Simulation summary

1. WSSe, two-dimensional crystal: PET-MAD-S 1.6 (machine-learned potential) average two-dimensional elastic modulus E_2D 126.5 N/m
2. MoTe₂, two-dimensional crystal: DFT-PBEsol average two-dimensional elastic modulus E_2D 86.10 N/m